Computed values

We ran rev-vdW-DF2 on B2 Ga1 N2 P1 [Fmm2] and found that its formation energy is -0.46 eV/atom. We ran HSE03 on Hf1 O2 Ti1 Zr2 [P1] (4.5 GPa) and found that its density of states within about 0.4 eV of the Fermi level is 0.265 states/eV per atom. We ran DFT-PBEsol on Li1 Na1 Te2 Zn1 [P3m1] ((0001) biaxial strain, ε_∥ = +3%, ε_⊥ = 0) and found that its hole mass (harmonic mean over directions) is 0.335 m_e, its energy relative to the unstrained cell is 9.846 meV/atom and its mean in-plane stress, positive in tension is 2.072 GPa. When Al6 Co1 Cu3 Ni2 [Pm] ((001)-plane biaxial strain: +4.5%) is calculated with BLYP, the magnetic moment is 0.00 μB/atom.